DFT results

orthorhombic MoHfSi [Pnma, No. 62]; PBE; density of states within about 0.4 eV of the Fermi level 0.444 states/eV per atom
hexagonal TiC [P63/mmc, No. 194], V_C^{×} center, periodic cell with 32 atoms; LDA; density of states within about 0.4 eV of the Fermi level 0.246 states/eV per atom
Cd3S2Se [P-3m1], Bi substituting for S, 25% Bi; LDA; density of states within about 0.4 eV of the Fermi level 0.160 states/eV per atom
hexagonal TaScN2 [P63/mmc, No. 194]; PBE; density of states within about 0.4 eV of the Fermi level 0.039 states/eV per atom
rhombohedral Si5C2Ge2Sn [R3m, No. 160]; r2SCAN; density of states within about 0.4 eV of the Fermi level 0.192 states/eV per atom
NaYAsBr [P4/mmm], neutral Y interstitial, 32-atom cell; PBEsol; density of states within about 0.4 eV of the Fermi level 0.201 states/eV per atom
trigonal TaScSe2Te2 [P3m1, No. 156], Bi_Te center (next to 3 Ta), 25% Bi doping; optB88-vdW; density of states within about 0.4 eV of the Fermi level 0.565 states/eV per atom
orthorhombic CdB4Sn [Pmmm, No. 47]; r2SCAN; density of states within about 0.4 eV of the Fermi level 0.272 states/eV per atom
rhombohedral WHf4C5 [R-3m, No. 166]; r2SCAN; density of states within about 0.4 eV of the Fermi level 0.188 states/eV per atom
polydymite (Ni3S4), V_S^{×} center, periodic cell with 28 atoms; r2SCAN; density of states within about 0.4 eV of the Fermi level 0.508 states/eV per atom
orthorhombic Al6TaTi [Cmmm, No. 65]; LDA; density of states within about 0.4 eV of the Fermi level 0.324 states/eV per atom
monoclinic TaHf6C7 [C2/m, No. 12]; PBE; density of states within about 0.4 eV of the Fermi level 0.176 states/eV per atom
tetragonal Cr2CuSe4 [I41/amd, No. 141], Al_Cu center, 1 of 4 replaced; PBEsol; density of states within about 0.4 eV of the Fermi level 0.254 states/eV per atom; spin polarisation near the Fermi level 73.08 %; net spin moment of the cell 22.09 μB; largest spin moment on one atom 2.690 μB
tetragonal CoLiAs [P4/nmm, No. 129]; PBEsol; density of states within about 0.4 eV of the Fermi level 0.667 states/eV per atom
rhombohedral Ti2CN [R-3m, No. 166]; RPBE; density of states within about 0.4 eV of the Fermi level 0.319 states/eV per atom
ZrTa4C5 [R-3m], neutral Zr vacancy, 40-atom cell; rev-vdW-DF2; density of states within about 0.4 eV of the Fermi level 0.280 states/eV per atom
trigonal PtSeTe [P3m1, No. 156], Te_Se^{×} center, periodic cell with 27 atoms; PBE+D3(BJ); density of states within about 0.4 eV of the Fermi level 0.337 states/eV per atom
rhombohedral AgSbTe2 [R-3m, No. 166], Te_Ag^{×} center, periodic cell with 28 atoms; PBEsol; density of states within about 0.4 eV of the Fermi level 0.359 states/eV per atom
monoclinic Nb2Ta5C7 [C2/m, No. 12], N_C center (site 2 of 4), 14.3% N doping; revTPSS; density of states within about 0.4 eV of the Fermi level 0.330 states/eV per atom
hexagonal MoHfS4 [P-6m2, No. 187], V_Mo^{×} center, periodic cell with 24 atoms; PBE+D3(BJ); density of states within about 0.4 eV of the Fermi level 0.356 states/eV per atom
omega-Zr [P6/mmm, No. 191]; r2SCAN; density of states within about 0.4 eV of the Fermi level 0.923 states/eV per atom
bcc W; SCAN; density of states within about 0.4 eV of the Fermi level 0.416 states/eV per atom
hexagonal WTaS4 [P-6m2, No. 187], Cl_S center (next to 3 Ta), 1 of 16 replaced; vdW-DF; density of states within about 0.4 eV of the Fermi level 0.249 states/eV per atom
TiNbGe4 [C2], Mg substituting for Ti, 1 in 5; r2SCAN; density of states within about 0.4 eV of the Fermi level 0.434 states/eV per atom